Calculated properties

1. Fe5Ni3 (space group P4/mmm): r²SCAN site magnetic moment (max.) 2.97 μB, μ_0M_s 2.01 T, abs(P(EF)) 62 %, E(lowest non-FM order) − E(FM) 21 meV per magnetic atom; vs measured: Fe0.625Ni0.375 (alloy): saturation moment per atom = 1.914 μB (2 K, mean moment, mainly fcc)
2. Ag4MoTeO8 (space group F-43m): r²SCAN cell volume per atom 15 A^3/atom
3. Tl2Zr8N7 (space group P-3m1), (0001) surface: r2SCAN+rVV10 electron work function 4.3 eV
4. KY3O4F2 (space group P-3m1), (0001) surface: r2SCAN+rVV10 surface energy σ 0.7 J/m²
5. Y2W3O12 (space group R-3c), Cu at an interstitial site (Cu_i): the study of a defect (r2SCAN, against HSE06's band edges) E_f(Cu_i) at EF = E_VBM + Eg/2 with μ_Cu at its elemental value 0.98 eV
6. Ca2Ir2Sn (space group C2/c): GGA-PBEsol density ρ 8.84 g/cm^3, E_compound − E_competing phases 12 meV/atom, total DOS at the Fermi energy 0.21 per eV per atom
7. Pt2Ge5 (space group C2/c), (20-1) surface: r²SCAN electron work function 4.5 eV
8. Na6BiS2 (space group P-3m1), (01-12) surface: r2SCAN+rVV10 electron work function 2.5 eV
9. Sr4La2Bi2Zn3NiTa4O24 (space group P-1), (010) surface, against: InP: HSE06, as a correction to r2SCAN IP (HSE06) 5.36 eV, electron affinity χ calculated with HSE06 0.66 eV
10. ScZr3C4 (space group R-3m): r²SCAN density ρ 5.84 g/cm^3, E_compound − E_competing phases 62 meV/atom, cohesive energy of the solid 7.28 eV atom⁻¹, total DOS at the Fermi energy 0.29 per eV per atom
11. BiMg8RhSn14O40 (space group Pm): HSE density ρ 5.64 g/cm^3
12. ordered Ga0.5Al0.5N (space group Pmc2_1): a search for surface states (r2SCAN) calculated extension of empty surface states into the gap from the conduction band edge 0.52 eV, calculated extent of occupied surface states into the band gap 0.24 eV, calculated energy range of the band gap covered by surface states 0.76 eV
13. Cs2GeSi (space group C2/c): r2SCAN+rVV10 compression modulus 16 GPa
14. Sr3BiAs3 (space group P2_13): r2SCAN+rVV10 calculated bandgap energy 1.2 eV
15. TiNi2Si2 (space group I4/mmm): r²SCAN (remark: the magnetic order is undecided) total magnetic moment per atom 0.1 μB/atom
16. Ru2GaP (space group P2_1), (101) surface: r2SCAN+rVV10 surface energy σ 2.2 J/m²
17. AgNbO3 (space group R3c), neutral missing O atom (V_O): GGA-PBEsol net moment change per monovacancy (ΔM_vac) 0.00 μB
18. CsTcO4 (space group Pnma): r2SCAN+rVV10 total magnetic moment per atom 0.0 μB/atom
19. Ti6C5Sb (space group P-3m1): r²SCAN (remark: the magnetic order is undecided) site magnetic moment (max.) 0.14 μB, μ_0M_s 0.04 T, abs(P(EF)) 33 %, E(lowest non-FM order) − E(FM) 1 meV per magnetic atom
20. Fe2RuIr (space group Fm-3m): r²SCAN density ρ 12.75 g/cm^3, cohesive energy of the solid 5.77 eV atom⁻¹, total DOS at the Fermi energy 0.476 per eV per atom
21. HgAl2SiAs4 (space group I-42m): r2SCAN+rVV10 hydrogenic donor binding energy 10.9 meV, donor Bohr radius 48.2 Å, static relative permittivity εr screening a point charge 13.4
22. GaAl4S8 (space group F-43m): r2SCAN+rVV10 cell volume per atom 18 A^3/atom
23. Ca3Si8H (space group R-3m): r²SCAN ΔHf -0.3 eV atom⁻¹
24. zinc-blende ZnS (space group F-43m): HSE ΔHf -1.0 eV atom⁻¹; vs measured: formation enthalpy = -206 kJ/mol, or -1.068 eV/atom (zincblende, 298.15 K)